DFT results

We ran r2SCAN meta-GGA on triclinic Ta9Re2Si16 (space group P1) (far configuration) and found that its shortest Re–Re distance is 4.420 angstrom. We ran r2SCAN+rVV10 on triclinic In6ReSe7 (space group P1) (middle pair) and found that its shortest Re–Re distance is 4.235 angstrom. We ran r2SCAN meta-GGA on cubic Co7ReFe8 (space group Fd-3m) (far configuration) and found that its shortest Re–Re distance is 4.959 angstrom. We ran r2SCAN meta-GGA on Fe9ReGe8 (space group Cm) (middle pair) and found that its shortest Re–Re distance is 2.739 angstrom.